Simulation summary

Q: What does ωB97M-V/C-PCM//B3LYP-D4 give for Si-N bond breaking by H₂F₃⁻(aq) in SiCN modeled as a Si(CH₃)₂(NH₂)-NHSiH₃ cluster (associative alternative to the lowest reaction path identified, at 1 M etchant with 3 more explicit waters) (remark: this method missed its lab check; ωB97M-V's Si-N barriers are far below those from measured etch rates)?
A: The Gibbs energy barrier at 25 °C (largest rise from the reactants or any minimum reached first) is 68.3 kJ/mol.

Q: What does DLPNO-CCSD(T)/CBS//B3LYP-D4 plus ωB97M-V/SMD solvation give for the aqueous oxidation of the Si-Si bond of SiH2(OH)-SiH3 (a cluster model of silicon) by H2O2 with HF (3 further explicit waters, etchant at 1 mol/L, its parts already together, multistep oxidation) (remark: this method missed its lab check)?
A: The Gibbs energy barrier at 25 °C (largest rise from the reactants or any minimum reached first) is 101.8 kJ/mol and the log10 of the Eyring rate per bond in s⁻¹ (25 °C, 1 mol/L of preassociated etchant) is -5.0.

Q: What does LC-ωPBE-D3(BJ)/SMD//B3LYP-D4 give for the oxidation of the Al–Sb bond in the AlSb cluster model AlCl₂(H₂O)-SbH₂ by Br₂ in aqueous solution (one-step oxidation pathway at c_etchant = 1 M, model with 3 additional explicit H₂O) (remark: this method missed its lab check; rough, as its top isn't a saddle; the metal has fewer neighbors than in many solids, so may react far more easily than its film; the metal may hold too few waters; ωB97M-V's barriers on metals are below measured ones)?
A: The Gibbs energy barrier at 25 °C (largest rise from the reactants or any minimum reached first) is 7.6 kJ/mol and the log10 of the Eyring rate per bond in s⁻¹ (25 °C, 1 mol/L of etchant) is 11.5.

Task: estimate the PBE0-D3(BJ)/SMD//B3LYP-D4 result for water-induced Si–Si bond scission in the SiH₂(SiH₃)-SiH₃ cluster model of silicon in aqueous solution (with 1 more explicit water, in pure H2O, direct path bypassing any adduct) (remark: this method missed its lab check).
Answer: Gibbs energy barrier at 25 °C (largest rise from the reactants or any minimum reached first) 156.1 kJ/mol and log10 of the Eyring rate per bond in s⁻¹ (25 °C, in pure water) -14.6

Task: estimate the DLPNO-CCSD(T)/CBS//B3LYP-D4 plus ωB97M-V/SMD solvation result for Si–N bond cleavage in the silicon nitride cluster model Si(OH)₂F-NHSiH₃ by two HF molecules in aqueous solution (reactants plus 3 explicit H2O, preformed etchant complex conc. 1 M, associative mechanism, alt. to lowest path found) (remark: this method missed its lab check; ωB97M-V's Si-N barriers are far below those from measured etch rates).
Answer: Gibbs energy barrier at 25 °C (largest rise from the reactants or any minimum reached first) 55.4 kJ/mol

Task: estimate the ωB97M-V/SMD//B3LYP-D4 result for the Si–N bond-breaking reaction between HF and Si(OH)₃-NHSiH₃ (silicon nitride in the cluster approximation) under aqueous conditions (no extra explicit H2O, [etchant] = 1 M, associative mechanism) (remark: this method missed its lab check; ωB97M-V's Si-N barriers are far below those from measured etch rates).
Answer: Gibbs energy barrier at 25 °C (largest rise from the reactants or any minimum reached first) 50.2 kJ/mol, log10 of the Eyring rate per bond in s⁻¹ (25 °C, 1 mol/L of etchant) 4.0 and log10 of the second-order Eyring rate constant per bond in L mol⁻¹ s⁻¹ (25 °C, dilute limit) 4.0

Q: What does ωB97M-V/C-PCM//B3LYP-D4 give for the Si–N bond-breaking reaction between HCl and Si(NHSiH₃)₂F-NHSiH₃ (silicon nitride in the cluster approximation) under aqueous conditions (3 additional explicit water molecules, 1 M preassociated etchant, associative pathway) (remark: this method missed its lab check; ωB97M-V's Si-N barriers are far below those from measured etch rates)?
A: The Gibbs energy barrier at 25 °C (largest rise from the reactants or any minimum reached first) is 47.7 kJ/mol and the log10 of the Eyring rate per bond in s⁻¹ (25 °C, 1 mol/L of preassociated etchant) is 4.4.

Q: What does PBE0-D3(BJ)/SMD//B3LYP-D4 give for Si-Ge bond breaking by OH⁻(aq) in SiGe modeled as a SiF₃-Ge(SiH₃)₃ cluster (associative alternative to the lowest reaction path identified, at 1 M etchant with 3 more explicit waters) (remark: this method missed its lab check; rough, as a constrained structure stands in for a saddle; ωB97M-V's barriers for Ge and SiGe are far above those from measured etch rates)?
A: The Gibbs energy barrier at 25 °C (largest rise from the reactants or any minimum reached first) is 45.6 kJ/mol.

Task: estimate the LC-ωPBE-D3(BJ)/SMD//B3LYP-D4 result for Si-O bond breaking by OH⁻(aq) in SiO₂ modeled as a Si(OH)₃-OSi(OSiH₃)₃ cluster (associative pathway, 3 additional explicit waters, etchant concentration 1 mol/L) (remark: this method missed its lab check).
Answer: Gibbs energy barrier at 25 °C (largest rise from the reactants or any minimum reached first) 54.5 kJ/mol and log10 of the Eyring rate per bond in s⁻¹ (25 °C, 1 mol/L of etchant) 3.2

Task: estimate the ωB97M-V/C-PCM//B3LYP-D4 result for the aqueous-phase hydrolysis of the Si-O linkage by water in the Si(OSiH₃)F₂-OSiH₃ cluster representing SiO₂ (associative pathway in pure water, 4 extra explicit H2O) (remark: this method missed its lab check).
Answer: Gibbs energy barrier at 25 °C (largest rise from the reactants or any minimum reached first) 55.1 kJ/mol and log10 of the Eyring rate per bond in s⁻¹ (25 °C, in pure water) 3.1

Q: What does LC-ωPBE-D3(BJ)/SMD//B3LYP-D4 give for the aqueous oxidation of the Si-H bond of SiH(OH)2-H by H2O2 (3 further explicit waters, etchant at 1 mol/L, one-step oxidation) (remark: this method missed its lab check)?
A: The Gibbs energy barrier at 25 °C (largest rise from the reactants or any minimum reached first) is 131.8 kJ/mol and the log10 of the Eyring rate per bond in s⁻¹ (25 °C, 1 mol/L of etchant) is -10.3.

Q: What does ωB97M-V/SMD//B3LYP-D4 give for the aqueous etch step in which the Si-O bond of the Al-silicate cluster SiF₃-OAl(OH)₂(H₂O) is acid-hydrolyzed with H₃O⁺ (associative pathway, 3 additional explicit waters, etchant concentration 1 mol/L) (remark: this method missed its lab check; the metal has fewer neighbors than in many solids, so may react far more easily than its film; the metal may hold too few waters; forms with a further bridge, which can be much lower, were left out)?
A: The Gibbs energy barrier at 25 °C (largest rise from the reactants or any minimum reached first) is 41.8 kJ/mol and the log10 of the Eyring rate per bond in s⁻¹ (25 °C, 1 mol/L of etchant) is 5.5.